Calculated properties

Calculations on GaZnSrBa (space group R3m) with r2SCAN meta-GGA yield a phonon-limited basal-plane resistivity at 300 K of 82.68 μΩ-cm, a phonon resistivity ρph parallel to c at T = 300 K of 370.5 μΩ-cm, an electron-phonon interaction constant lambda of 0.573 and a conduction-electron mean free path at 300 K of 2.504 nm. Calculations on Ba3SiS4O (space group R3m) (in the Ba3GeS4O lattice) with HSE06 hybrid DFT yield an average nearest-neighbour interatomic distance of 2.361 Å and an average Si-site bond length (first coordination sphere) of 1.622 Å.